Simulation summary

According to DFT (r2SCAN), Ga3Te4 in C2/m has an electronic DOS in a window of about ±0.2 eV centered on the Fermi energy of 0.206 states/eV per atom.
At the GFN1-xTB (tight binding) level, WMoNb2S6Se2 in P1 (biaxially strained by -3% in the (001) plane) shows an electronic DOS in a window of about ±0.4 eV centered on the Fermi energy of 0.551 states/eV per atom, an elastic strain energy of 11.45 meV atom⁻¹ and an avg. in-plane stress (+ = tension) of -4.577 GPa.